Calculations on a short-circuited Al(111)/wurtzite Al<sub>0.67</sub>Sc<sub>0.33</sub>N(0001)/Al(111) capacitor (8 cation planes thick, ordered alloy with zigzag chains of the rarer cation, fcc Al strained to fit the film, abrupt single-domain model, with 1/3 O added for each outermost cation at its top interface, at the bottom electrode) with TASK on r2SCAN+rVV10 geometries (remark: the same calculation in r2SCAN+rVV10 missed its lab check; an electrode reconstructed; includes any change in the interface's bonding) yield a change in the electron barrier on polarization switching (pointing away from the electrode minus toward it) of -0.20 eV.
With LAK on r2SCAN geometries, we obtain for an O atom (bonded to 2 In and 1 Ga at 1.87 to 2.13 Å) in low-density non-crystalline InGaZnO<sub>4</sub> (mass density 5.24 g/cm³) (non-defective cell, melt-quench realization 2) (remark: such values missed their lab check; a learned potential made the glass) a quadrupole coupling C_Q of ¹⁷O of 4.91 MHz.
With r2SCAN ΔSCF on r2SCAN+rVV10 geometries, we obtain for a C atom (in C5MoO5; bonded to O and Mo; one of 5 alike) of reacted Mo(CO)6 (split into C5MoO5 (on Ge) and CO (on Ge)) on bare Ge(100), with buckled dimers (p(2×2)) (coverage 0.78 per nm²) (remark: not checked against measurements; other products may be lower) an initial-state part of the C 1s shift (relative to C bonded to O and Mo in gaseous hexacarbonylmolybdenum) of -0.05 eV.
Calculations on Mo(CH<sub>2</sub>CHCH<sub>2</sub>)(ads) → Mo(ads) + CH<sub>2</sub>CHCH<sub>2</sub>(ads) on Mo(110) with rev-vdW-DF2 (remark: this method puts whole depositions too far uphill) yield a reaction energy (each species adsorbed separately) of -0.13 eV.
Calculations on a two-atom system of uncharged C and As in free space (lowest potential curve found, separated-atom asymptote set to zero) with scalar-relativistic LDA (remark: not checked against measurements) yield an interaction energy (0.9 Å apart) of 50.16 eV, an interaction energy (1 Å apart) of 28.32 eV, an interaction energy (1.1 Å apart) of 14.07 eV, an interaction energy (1.2 Å apart) of 5.052 eV, an interaction energy (1.3 Å apart) of -0.431 eV and an interaction energy (1.4 Å apart) of -3.570 eV.
Calculations on NiSi<sub>2</sub>(s) formation via Ni(CH<sub>2</sub>CHCH<sub>2</sub>)<sub>2</sub>(g) + 6 SiH<sub>2</sub>Cl<sub>2</sub>(g) → NiSi<sub>2</sub>(s) + 4 SiHCl<sub>3</sub>(g) + 2 CH<sub>3</sub>CHCH<sub>2</sub>(g) + 3 H<sub>2</sub>(g) with RPBE//rev-vdW-DF2 (remark: this method missed its lab check, putting depositions too far uphill) yield an electronic reaction energy of -2.66 eV, a reaction free energy with each gas at 1 bar (200 °C) of -3.55 eV, a reaction free energy with each gas at 1 bar (300 °C) of -3.75 eV and a reaction free energy with each gas at 1 bar (400 °C) of -3.94 eV.
Calculations on a surface O atom (bonded to 2 Zr, and to Mo of the adsorbate; 0.2 Å above the adsorbate-free surface's top heavy atom) beside intact adsorbed MoO2Cl2 on clean m-ZrO<sub>2</sub>(-111) (adsorbed at a surface density of 0.75 × 10¹⁴ per cm²) with PBEsol ΔSCF on r2SCAN+rVV10 geometries (remark: its lab check passed, but had no case like this; at best metastable, as a reacted form is lower) yield a core-level O 1s binding energy (from the vacuum level of the adsorbate-free surface, calibrated to one measured line) of 535.67 eV and a core-level O 1s binding-energy shift (relative to the substrate's own line) of 0.33 eV.
With r²SCAN, we obtain for a Ga atom (bonded to 4 O; 3.93 Å from the defect) at an O vacancy holding one H (charge +1; as H on metal; the missing O was bonded to 4 Zn; nearest metals Zn at 1.8 Å, Zn at 2.0 Å, Zn at 2.5 Å, Zn at 3.0 Å and Ga at 3.0 Å) in a-Ga-Zn-O (cation ratio Ga:Zn = 1:2) (remark: not checked against measurements; a learned potential made the glass; without the cell's charged background, about 0.2 eV higher per unit of positive charge; with the core hole its sign may differ) an initial-state Ga 1s binding-energy shift (relative to its element's mean in the defect-free film) of -0.36 eV and an initial-state Ga 1s binding-energy shift (relative to the same atom without the defect) of 0.24 eV.
With B2GP-PLYP-D3(BJ)//ωB97X-D3(BJ), we obtain for the gas-phase dissociative electron attachment e⁻ + C5Me5 → C10H14 (SMILES C=C1C(C)=C(C)C(C)=C1C) + H⁻ (parent molecule: pentamethylcyclopentadienyl radical) (remark: not checked against measurements) a thermochemical threshold energy at 0 K of 1.55 eV.
With LAK, we obtain for WC-type tantalum mononitride (remark: not checked against measurements) a Fermi surface area summed over both spins of 1.04 Å⁻², a mean Fermi velocity of 4.67 ×10⁵ m/s and a density of states at the Fermi level of 0.0226 states/(eV atom).
Calculations on the reaction AlBr3* → Al vacancy + AlBr3(g) at a top Al atom (originally bonded to 4 F and 2 O) on amorphous AlOF (a-AlOF) (rebuilt surface geometry, in-plane cell area 1.39 nm²) with r2SCAN+rVV10 (remark: not checked against measurements; a state may be metastable; one site of one small amorphous model) yield a desorption energy of the etch product of 4.48 eV.
Calculations on a C atom (in a molecule with no bond to the surface; bonded to 2 H, C and S) of intact adsorbed HexSH on amorphous SiO<sub>2</sub> with 4.1 OH groups/nm² (adsorbed at a surface density of 0.69 × 10¹⁴ per cm²) with r2SCAN on r2SCAN+rVV10 geometries (remark: one small patch, and a learned potential made the glass; the surface is metastable, as it has a lower form) yield a Bader charge of C (ground state) of -0.10 e, a Bader charge of C (with the core hole, counting its charge) of -1.07 e and an adsorbate's gain of Bader electrons with the core hole (which overstates the charge transfer) of 0.09.
Calculations on BBr<sub>3</sub> + HI → BBr<sub>2</sub>I + HBr (gas-phase protonolysis) with PBE0-D3(BJ)//ωB97X-D3(BJ) yield a reaction enthalpy at 298 K of 14.1 kJ/mol.
With r2SCAN+rVV10//rev-vdW-DF2, we obtain for the reaction C2H4* → 2 CH2* on Ni-terminated δ-Ni2Si(100) (axes b < a < c) (remark: not checked against measurements) a reaction energy (each species adsorbed separately) of 0.94 eV.
Calculations on Mo segregated at the Σ7 (21-30)[0001] symmetric tilt grain boundary in hcp Ru (one solute per 0.61 nm² of boundary area) with r²SCAN (remark: only its sign was checked against measurements; the host has moments that may be an artifact) yield a Rice-Wang change in the work of separation per solute atom (negative if embrittling) (solute left where the cleavage finds it) of 0.32 eV and a change in the work of separation per area (solute left where the cleavage finds it) of 0.08 J/m².
With harmonic transition-state theory on RPBE//rev-vdW-DF2, we obtain for the reaction Mo((CH3)3CN)(N(CH3)2)* → Mo(N(CH3)2)* + (CH3)3CN* on Mo/N-terminated β-Mo2N(001) (remark: a much lower path may exist; an earlier saddle may be higher) a log10 of the backward rate constant in s⁻¹ (300 °C, per site at unit coverages) of 7.3.